Calculated properties

Crystal, Space group, Case, Functional, Remark, Work function [eV]
CdSeSnTe, R3m, "sheet, 2-layer slab", vdW-DF-C09, doubtful, 4.59
Cu2Sb2Se5, -, "neutral vacancy on the Sb sublattice in a sheet, 36-atom supercell", vdW-DF, doubtful, 5.43
Ba2S3Y, -, "(10-10) film, thickness ≈ 14 Å, indices referred to the ordered cell, Sr substituted for the outermost Ba", DFT (PBEsol), -, 3.05
CaCoNiSi2, I-4m2, "(100) surface plane, thickness t = 7.7 Å", DFT (PBEsol), -, 4.07